When tetragonal FeGe<sub>3</sub>Ir<sub>4</sub>Sr<sub>2</sub> in P-4m2, No. 115 is calculated with DFT (r2SCAN), the density is 10.86 g cm⁻³, the mean NN distance is 2.647 Å, the lattice constant a is 4.226 Å, the lattice constant c is 10.43 Å and the average distance from the Sr site to its 16 nearest neighbors is 3.302 Å.
When AgCu2In4 in R-3m is calculated with hybrid DFT (HSE06), the V/N is 21.2 A^3/atom.
When rhombohedral BrF<sub>6</sub>Na in R-3m, No. 166 is calculated with DFT-PBEsol, the lowest zone-center optical phonon frequency (negative if imaginary) is -111.9 1/cm, the average ε<sub>∞</sub> is 2.318, the static refractive index n(0) averaged over directions is 1.522 and the double refraction (n<sub>e</sub> − n<sub>o</sub>) is -0.016.
We ran DFT (LDA) on monoclinic Pt<sub>2</sub>S<sub>3</sub>Te in C2/m, No. 12 and found that its N(E) within ~0.4 eV of E<sub>F</sub> is 0.179 states/eV per atom.
When LaRu2CP in Cmcm is calculated with DFT-PBEsol, the V/N is 15.2 A^3/atom.
When trigonal Pb<sub>3</sub>Pt<sub>2</sub> in P-3m1, No. 164 is calculated with DFT (r2SCAN), the N(E) within ~0.2 eV of E<sub>F</sub> is 0.425 states/eV per atom.
We ran hybrid DFT (HSE06) on tetragonal Al<sub>7</sub>Co<sub>2</sub>Ni<sub>3</sub>Pt<sub>2</sub> in P4/mmm, No. 123 ((001) plane strained biaxially by -1%) and found that its N(E) within ~0.4 eV of E<sub>F</sub> is 0.263 states/eV per atom, its strain energy E<sub>s</sub> is 1.443 meV/atom and its mean in-plane stress σ<sub>∥</sub> (positive = tensile) is -2.278 GPa.
We ran MS2 on fcc Fe (under uniaxial strain of -1.5% in the [110] direction) and found that its net magnetic moment μ is 2.53 μ_B/atom. Measurements on Fe (fcc, Fm-3m) find a saturation moment per atom of 2.5 μB (film, metastable fcc, epitaxial, high-spin, lattice constant 3.65 A).
When ZrCo7 in P-6m2 is calculated with EAM (force field), the modulus of rigidity (Hill average) is 55.64 GPa, the Hill Young's modulus E<sub>H</sub> is 151.1 GPa, the elastic stiffness c11 is 246.0 GPa, the elastic stiffness c12 is 154.1 GPa, the elastic stiffness c13 is 123.4 GPa and the elastic stiffness c33 is 299.3 GPa.
We ran DFT-PBEsol on La3Al15Hf5O37 in Cc (remark: doubtful: the cell isn't fully relaxed; without LO-TO splitting) and found that its top zone-centre optical mode is 927 1/cm.
When cubic In<sub>3</sub>Mg in Pm-3m, No. 221 is calculated with DFT-PBEsol, the N(E) within ~0.2 eV of E<sub>F</sub> is 0.390 states/eV per atom.
We ran PET-OMat-S (machine-learned potential) on orthorhombic Hg<sub>2</sub>PbS<sub>2</sub>Se in Cmc2<sub>1</sub>, No. 36 and found that its E<sub>form</sub> is -0.22 eV/atom.
When YZnIn in C2/m is calculated with DFT-PBEsol, the N(E) within ~0.2 eV of E<sub>F</sub> is 0.711 states/eV per atom.
We ran hybrid DFT (HSE06) on monoclinic PtSi<sub>3</sub>Zr in P2/m, No. 10 and found that its V/N is 16.5 A^3/atom.
We ran DFT-PBEsol on rhombohedral Ca<sub>4</sub>CdSn<sub>2</sub> in R-3m, No. 166 and found that its V/N is 30.1 A^3/atom.
We ran DFT (r2SCAN) on Ba2ZnSeO6 in R-3m (remark: doubtful) and found that its harmonic average of the effective mass of holes over crystal directions is 2.096 mₑ.
We ran DFT (r2SCAN) on hexagonal O<sub>2</sub>Sn in P6<sub>2</sub>22, No. 180 and found that its calculated band gap is 2.62 eV. In the lab, O2Sn (P42/mnm) shows a band gap of 3.6 eV (n-type).
When TaMoAuAl5 in Pmm2 is calculated with vdW-DF-cx, the N(E) within ~0.2 eV of E<sub>F</sub> is 0.307 states/eV per atom.
We ran r2SCAN+D3(BJ) on monoclinic BiSbSc<sub>2</sub>Se<sub>6</sub> in Cm, No. 8 (shear strain of +4.5% between the [001] and [010] directions) and found that its conduction-band effective mass is 0.57 mₑ.
We ran hybrid DFT (HSE06) on zinc-blende BeS in F-43m (+1.5% biaxial strain in the (111) plane) and found that its calculated band gap is 4.03 eV. In experiments on unstrained BeS (F-43m), the band gap is 5.5 eV.
We ran DFT (r2SCAN) on orthorhombic Ca<sub>5</sub>Ga<sub>2</sub>N<sub>4</sub> in Cmce, No. 64 and found that its E<sub>form</sub> is -0.94 eV/atom.
We ran DFT (LDA) on tetragonal FeO<sub>4</sub>Sr<sub>2</sub> in I4/mmm, No. 139 (90° spiral spin structure) (remark: doubtful) and found that its energy referenced to the calculation started from parallel spins is 124.3 meV per Fe atom.
When trigonal Ga<sub>7</sub>InSe<sub>5</sub>Te<sub>3</sub> in P3m1, No. 156 ((0001) plane strained biaxially by -3%) is calculated with HSE06+D3, the calculated band gap is 0.70 eV.
We ran DFT (r2SCAN) on tetragonal Co<sub>3</sub>Fe<sub>4</sub> in I4/mmm, No. 139 and found that its N(E) within ~0.2 eV of E<sub>F</sub> is 0.462 states/eV per atom, its spin polarization around the Fermi energy is -43.77 % and its largest local magnetic moment (spin contribution) is 2.963 Bohr magnetons.